DFT results

When tetragonal In(101) on top of hexagonal YGa2(10-11) is calculated with r2SCAN+rVV10, the work of separation W_sep is 1.50 J/m2, the shortest interatomic distance across the interface is 2.74 angstrom and the interfacial contact potential is -0.153 eV.
We ran r2SCAN+rVV10 with HSE06 band edges on tetragonal TeO2(101) covered by rhombohedral Ni3C(01-12) (remark: this method failed a lab check: a barrier's change between two metals on one substrate) and found that its Schottky barrier height for electrons is 2.13 eV and its Schottky barrier height for holes is 2.00 eV.
When bilayer CuSe2Cl is calculated with r2SCAN+rVV10, the ideal work of separation is 0.283 J/m2, the k_s is 21.1 GPa/nm and the vdW gap between facing atomic planes is 2.31 angstrom.
We ran r2SCAN+rVV10 on tetragonal In(101) on top of orthorhombic TaIrTe4(001) and found that its work of separation W_sep is 0.469 J/m2, its shortest interatomic distance across the interface is 3.13 angstrom and its interfacial contact potential is -0.579 eV.
When cubic Co2FeSi(100) on top of cubic Cu(100) is calculated with r2SCAN+rVV10, the work of separation W_sep is 3.35 J/m2, the shortest interatomic distance across the interface is 2.29 angstrom and the interfacial contact potential is -0.302 eV.
We ran r2SCAN+rVV10 on I4/mmm ZrAl3(101) on F-43m LiZnP(110) (remark: this method failed a lab check: work of separation) and found that its work of separation W_sep is 1.69 J/m2.
When SnO/Mo0.25W0.75Se2 bilayer is calculated with r2SCAN+rVV10, the binding energy E_b is 13.2 meV Å⁻², the interlayer distance is 3.82 angstrom and the interface dipole is -0.0655 eV.
When hexagonal YSi2(10-10) on top of cubic FeSi(100) is calculated with r2SCAN+rVV10, the shortest interatomic distance across the interface is 2.13 angstrom and the interface dipole is -0.108 eV.
We ran r2SCAN+rVV10 on tetragonal In(101) on top of orthorhombic YGe(111) and found that its work of separation W_sep is 1.36 J/m2, its shortest interatomic distance across the interface is 2.82 angstrom and its interfacial contact potential is 0.253 eV.
We ran r2SCAN+rVV10 on Fm-3m Al(111) on Fm-3m Co(111) and found that its work of separation W_sep is 3.72 J/m2, its shortest interatomic distance across the interface is 2.30 angstrom and its interfacial contact potential is -1.08 eV.
When cubic Pb(100) on top of tetragonal SnO2(100) is calculated with r2SCAN+rVV10, the shortest interatomic distance across the interface is 2.30 angstrom and the interface dipole is -2.26 eV.
We ran HSE06 + spin-orbit coupling on the GaAs/GaAsP (P content 6.25%) interface, coherently strained to (001)-oriented In0.125Al0.875As and found that its electron barrier from GaAs into GaAs0.9375P0.0625 is 0.0268 eV, its hole barrier from GaAs into GaAs0.9375P0.0625 is 0.0143 eV, its calculated energy gap of GaAs is 1.14 eV and its calculated energy gap of GaAs0.9375P0.0625 is 1.18 eV.
When cubic YPt3(110) on top of orthorhombic CaB2O4(001) is calculated with r2SCAN+rVV10, the shortest interatomic distance across the interface is 2.17 angstrom and the interface dipole is 1.03 eV.
We ran r2SCAN+rVV10 on Fm-3m LaSb(100) on R-3 NaBiO3(0001) (remark: this method failed a lab check: work of separation) and found that its work of separation W_sep is 2.87 J/m2.
When R-3m KNdTe2(0001) on P2/c ScNbO4(010) is calculated with r2SCAN+rVV10, the work of separation W_sep is 0.271 J/m2, the shortest interatomic distance across the interface is 2.75 angstrom and the interface dipole is -1.10 eV.
We ran dielectric-dependent PBE0 on a GaN channel with an a-Mg0.8Si0.2O0.73N0.31 dielectric (remark: a learned potential made the glass) and found that its calculated band gap of the dielectric is 4.53 eV.